Simulation summary

[PBEsol] SnPb3S2Se2, sheet: formation energy = -0.41 eV per atom
[MACE-MPA-0 (machine-learned potential)] Ga₅P₃As₂ [R3m, rhombohedral]: formation energy = -0.39 eV per atom
[PET-OMat-S (machine-learned potential)] AlGa₃P₃As [Amm2, orthorhombic]: formation energy = -0.44 eV per atom
[RPBE+D3] BiSb3Se2Te4 [Cm], sheet, 1 layer (remark: doubtful: it includes the strain energy of another functional's geometry): formation energy = -0.17 eV per atom
[LDA] ilmenite-type MgGeO₃ [R-3, rhombohedral] (remark: doubtful: it includes the strain energy of another functional's geometry): formation energy = -2.47 eV per atom [measured: MgGeO3 (phase not stated): formation enthalpy -1208.3 kJ/mol (298 K)]
[r²SCAN] Pd₃Pt₂NiGe₃ [Pm, monoclinic]: formation energy = -0.46 eV per atom
[r²SCAN] LiRhAl₂ [Fm-3m, cubic] (remark: doubtful: it includes the strain energy of another functional's geometry): formation energy = -0.76 eV per atom
[PBE+D3(BJ)] Sb₂Cl₃I₃ [P31m, trigonal]: formation energy = -0.79 eV per atom
[PBE] Mg₅HgSTeSe₄ [Cm, monoclinic] (remark: doubtful: it includes the strain energy of another functional's geometry): formation energy = -1.03 eV per atom
[rVV10] InGaSSe [P63mc] (remark: doubtful: it includes the strain energy of another functional's geometry): formation energy = -0.53 eV per atom
[PBE+D3(BJ)] Fe₂SSe [P4mm, tetragonal] (remark: doubtful): formation energy = -0.43 eV per atom
[PBEsol] AgIr₃ [Pm-3m, cubic] (remark: doubtful: it includes the strain energy of another functional's geometry): formation energy = 0.51 eV per atom
[r2SCAN+D3(BJ)] Hf₂Sn₂S₅Se₃ [Pm, monoclinic]: formation energy = -1.09 eV per atom
[PET-OMat-S+D3(BJ) (machine-learned potential)] Bi₂Sb₄Se₆Te₃ [C2/m, monoclinic]: formation energy = -0.24 eV per atom
[LDA] Mg₂Ag₄SiGeTe₈ [C2, monoclinic]: formation energy = -0.11 eV per atom
[SevenNet-l3i5+D3(BJ) (machine-learned potential)] BiSbSe₃ [Pnma, orthorhombic] (remark: doubtful: it relaxed to a cell whose proportions differ from the given one's by over 8%): formation energy = -0.34 eV per atom
[SCAN] chalcopyrite CdGeAs₂: formation energy = -0.12 eV per atom [measured: formation enthalpy -64.8 kJ/mol]
[SevenNet-0 (machine-learned potential)] Ag₃In₂BiO₆ [C2/m, monoclinic]: formation energy = -0.99 eV per atom
[r²SCAN] WMoS3Se [Cm], sheet, 1 layer (remark: doubtful: it includes the strain energy of another functional's geometry): formation energy = -0.89 eV per atom
[PET-OMAD-S (machine-learned potential)] 2H-SiC: formation energy = -0.27 eV per atom [measured: SiC (β, cubic, F-43m): formation enthalpy -65.3 kJ/mol (298 K)]
[PBE] half-Heusler MnNiAs: formation energy = -0.23 eV per atom
[PBE] InGa₃As₄ [Amm2, orthorhombic]: formation energy = -0.30 eV per atom
[PBE+D3(BJ)] LiBiCl₄ [C2/m, monoclinic]: formation energy = -1.35 eV per atom
[PBE] LiSbTi2O6 [R3]: formation energy = -2.44 eV per atom